Calculated properties

At the PBEsol level, PrFeGe$_{2}$ (Cmcm, #63) shows a net magnetization of 0.47 μB per atom.